Simulation summary

Calculations on ordered HfSi$_{0.5}$Ge$_{0.5}$O$_4$ (C222) with GGA-PBE yield a mixing energy relative to HfGeO$_4$ and HfSiO$_4$ in the I$\bar{4}$m2 structure of 3.373 meV per atom.